Computed values

When the complex formed by an As dopant on a N site and a vacancy on the Ga sublattice (AsN–VGa) in gallium(III) nitride (GaN) (net charge -3 e) is calculated with DFT-r2SCAN (remark: such values missed their lab check, which had only other elements), the initial-state Ga 2p binding-energy shift from the perfect crystal (mean over 3 atoms 2.7 Å from the defect's centre) is -1.18 eV, the initial-state Ga 2p binding-energy shift from the perfect crystal (one atom 3.1 Å from the defect's centre) is -1.31 eV, the initial-state Ga 2p binding-energy shift from the perfect crystal (mean over 4 atoms 3.2 Å from the defect's centre) is -1.35 eV, the initial-state Ga 2p binding-energy shift from the perfect crystal (mean over 2 atoms 3.5 Å from the defect's centre) is -1.32 eV and the initial-state Ga 2p binding-energy shift from the perfect crystal (mean over 2 atoms 3.7 Å from the defect's centre) is -1.35 eV. We ran r2SCAN+rVV10 on one Ne atom in LaAlO3 (amorphous) (at one cell's bottleneck, in a ring of 2 Al, 2 La and 4 O atoms, centred 1.82 Å from the nearest atom of the undisturbed glass, closest contact Ne to O 2.22 Å) (remark: a learned potential made the glass) and found that its length of the hop over the barrier is 6.7 Å, its largest net move of an atom of the glass in the hop over the barrier is 0.3 Å, its barrier of that single hop from its shallower side (at coarser settings) is 1.25 eV and its barrier of that single hop from its deeper side (at coarser settings) is 1.53 eV. We ran optB88-vdW//rev-vdW-DF2 on the reaction CH2C(O)CHCCCH* → CH2C(O)CHCC* + CH* on Rh(100) (remark: the same calculation in rev-vdW-DF2 missed its lab check) and found that its activation barrier from the adsorbed reactant is 0.87 eV. When In2O3 in the Ia-3 structure with 1.56% substitution of In by Mo (4.8×10²⁰ cm⁻³) (ordered array of neutral impurities, 6 nearest-neighbor O, pure host's r2SCAN lattice, local symmetry -3, spin-orbit coupling neglected) is calculated with TASK on r2SCAN geometries (remark: not checked against measurements; another form is close in energy, and other methods may prefer it; dopant states pin the Fermi level, so the carrier count is an estimate), the shift of the valence band edge on doping (aligned at the host's cores) is -0.010 eV, the spectral weight kept by the valence band edge is 96 %, the share of the valence band edge on Mo is 0.2 %, the spin splitting of the valence band edge (minority minus majority) is 0.005 eV, the shift of the conduction band edge on doping (aligned at the host's cores) is 0.064 eV and the spectral weight kept by the conduction band edge is 68 %. When a Zn atom (bonded to 4 O; 2.92 Å from the defect) at an O vacancy holding one H (charge +1; as H on metal; the missing O was bonded to 5 Zn; nearest metals Zn at 2.1 Å, Zn at 2.1 Å, Zn at 2.4 Å, Zn at 2.4 Å and Zn at 2.8 Å) in amorphous GaZnO_x (Ga/Zn = 1/5) is calculated with DFT-r2SCAN (remark: such values missed their lab check; a learned potential made the glass), the quadrupole coupling C_Q of ⁶⁷Zn is 35.2 MHz and the field-gradient asymmetry η is 0.24. We ran binary-encounter-Bethe (BEB) theory on G0W0 levels//ωB97X-D3(BJ) on gaseous Ir(acac)(C2H4) (name: (acetylacetonato)(ethylene)iridium) (remark: not checked against measurements) and found that its peak total electron-impact ionization cross section is 31.0 Å² and its electron energy at the peak of the ionization cross section is 73 eV. We ran RPBE//rev-vdW-DF2 on dissociation of adsorbed Al(CH3)Cl into Al(CH3)* and Cl* on Al-terminated NiAl(100) and found that its activation barrier from the adsorbed reactant is 0.09 eV. When the complex formed by an Y dopant on a Zr site and a vacancy on the O sublattice (YZr–VO) in ordered Hf0.5Zr0.5O2 (Pc, no. 7) (polar orthorhombic phase, Hf and Zr in alternate (001) planes, charge +2, spin 1/2, on the O site with 1 Hf and 2 Zr at a mean 2.11 Å, about C1 symmetry, nucleus: Hf with 7 O at 2.07 to 2.24 Å, 2.11 Å from the atom with the most spin) is calculated with r2SCAN on HSE06 geometries (remark: the isotropic part lacks core polarization), the isotropic ¹⁷⁷Hf hyperfine coupling a is -16.0 MHz and the axial ¹⁷⁷Hf hyperfine coupling b (A∥ = a + 2b) is -0.34 MHz. When the reaction Al-N + NH3 → Al-NH2 + H-N of one molecule with one Al-N bond in Al3O3N (amorphous) (in the product, for one typical 1.91 Å Al–N bond, with the attacked Al bonded to 1 O and 3 N and the leaving N to 4 Al at 87°, 113° and 114° to the bond) is calculated with r2SCAN+rVV10 (remark: a learned potential made the glass; other bonds change too; the attacked bond doesn't fully break), the Bader charge of the attacked Al is 2.44 e, the Bader charge of the leaving N is -2.14 e, the Bader charge of the molecule's N is -1.69 e and the Bader charge of the transferred H is 0.48 e. We ran DFT-HSE06 on a Pb dopant on a Mo site (PbMo) in 2H-molybdenum diselenide (remark: this charge state isn't settled) and found that its distance from the Pb atom to its nearest neighbour, Se (charge 0) is 2.71 Å, its displacement of the Pb atom from the lattice site (charge 0) is 0.07 Å, its distance from the Pb atom to its nearest neighbour, Se (charge -1) is 2.68 Å, its displacement of the Pb atom from the lattice site (charge -1) is 0.14 Å, its distance from the Pb atom to its nearest neighbour, Se (charge -2) is 2.69 Å and its displacement of the Pb atom from the lattice site (charge -2) is 0.19 Å. When the complex formed by a C dopant on a B site and a Si dopant on a B site (CB–SiB) in zinc-blende boron nitride (charge 0, atom: Si with 4 N at 1.69 to 1.77 Å and 1 C at 1.87 Å, part of the defect) is calculated with HSE06 ΔSCF on r2SCAN geometries (remark: such values missed their lab check; the frozen core may make Si's shifts 10 to 20% too large), the core-level Si 2p binding-energy shift (relative to Si on B's site at charge +1) is -1.45 eV. When the reaction SiHCl3 → SiHCl2* + Cl* (dissociative adsorption) on clean (100) surface of TiN (slab model with a 1.16 nm² lateral cell) is calculated with rev-vdW-DF2//r2SCAN+rVV10 (remark: r2SCAN+rVV10 missed its lab check on barriers), the activation barrier (from the adsorbed state) is 0.36 eV, the transition-state energy (relative to the separated reactants) is -1.30 eV and the reverse barrier is 0.23 eV. When an Al atom (in CH3AlClO3; bonded to C and Cl, and to 3 O of the surface) of the adsorbed product of the step O-AlMeCl* + O3 → O-AlCl(CH2-OOOH)* (earlier: AlMe2Cl monomer binds at O-H and loses Me as CH4) on α-Al2O3 (0001) (hydroxylated, bridging OH: 15.3 nm⁻²) (adsorption density 0.73 nm⁻²) is calculated with HSE06 ΔSCF on r2SCAN+rVV10 geometries (remark: not checked against measurements; the product may have lower forms), the core-level Al 2p3/2 binding-energy shift (relative to Al bonded to 2 C and Cl in gaseous AlMe2Cl) is -2.46 eV. We ran RPBE + dilute-defect thermodynamics on WSi2 (I4/mmm) (0.2 at.% excess W) (remark: the same calculation in r2SCAN missed its lab check on diffusion in compounds; may not be converged with the cell's size) and found that its effective activation energy at 300 °C of diffusion by the Si vacancy, formation plus migration (along c) is 1.64 eV, its effective activation energy at 300 °C of diffusion by the W vacancy, formation plus migration (along c) is 11.19 eV and its effective activation energy at 300 °C of diffusion by the Si interstitial, formation plus migration (along c) is 8.93 eV. We ran r2SCAN+rVV10 on the reaction C=C + NH3 → C(NH2)-CH of one molecule with one C=C bond in hydrogenated amorphous carbon (a-C:H) with 36% H (modelled as C96H54) (at one 1.35 Å bond picked for a low transition state and for a low product, with the attacked C bonded to 1 H and 2 C, and the double bond's other C to 1 H and 2 C at angles of 118° and 126° to the bond, with the molecule beside it, before it reacts) (remark: the glass is a bond-switching model) and found that its distance from the attacked C to the double bond's other C is 1.35 Å, its distance from the attacked C to the molecule's N is 3.52 Å, its distance from the molecule's N to the transferred H is 1.02 Å and its distance from the double bond's other C to the transferred H is 3.33 Å. When Pd at an interstitial site (Pd_i) in indium(III) antimonide (InSb) is calculated with DD-RSH-CAM (remark: a lower state may be missing; a further charge may be stable; this method missed its lab check), the only stable charge is 0.00 e.